Calculated properties

| Compound | Symmetry | Case | Theory | net spin magnetization integrated over the cell [μ_B] | max. atomic spin moment ms [μ_B] |
|---|---|---|---|---|---|
| Bi2SiO5 | Cmc21 | Sb substituting for Si, 1 in 4 | PBEsol+D3 | 1 | 0.297 |